DFT results

Within ωB97X-D3(BJ), gaseous InBr3(SMe2)⁺ (doublet, in loosely held pieces, cation of: tribromo(dimethyl sulfide)indium) (remark: DFT may falsely share the charge between the ion's pieces) is found to have a shortest In–Br distance of 2.378 angstrom and an In–S interatomic distance of 3.997 angstrom.